Computed values

According to r2SCAN meta-GGA, Mg3Rh2ZnIn3 (P-62m) has an EFG tensor eigenvalue Vzz for Zn of 3.75 ×10²¹ V/m², a quadrupole asymmetry parameter for zinc of 0.00, a Zn NQCC (absolute value) of 11.1 MHz, a highest-frequency Zn NQR line of 3.32 MHz, an EFG tensor eigenvalue Vzz for In of 14.5 ×10²¹ V/m² and a quadrupole asymmetry parameter for indium of 0.34.